First-principles data

| formula | symmetry | theory | result |
|---|---|---|---|
| half-Heusler TiNiSb | - | B3LYP | spin moment of Ti 0.78 μB |
| Ti<sub>2</sub>Ga | P6<sub>3</sub>/mmc, No. 194 | optB86b-vdW | spin moment of Ti 0.00 μB |
| gamma-TiAl | P4/mmm | r2SCAN0 | spin moment of Ti 1.21 μB |
| nitinol austenite | - | AM05 | spin moment of Ti 0.00 μB; spin moment of Ni 0.00 μB |